Q: What does DFT-r2SCAN give for wurtzite Zn0.67Mg0.33O with aluminum substituted on 8.33% of cation sites and a compensating cation-vacancy concentration of 4.17% of cation sites (stress-free, single Zn26Mg16Al4O48 special quasirandom structure, lowest-barrier path found without constraints for polarization reversal in 48 formula units) (remark: not checked against measurements)?
A: The ferroelectric switching barrier is 20.3 meV per formula unit.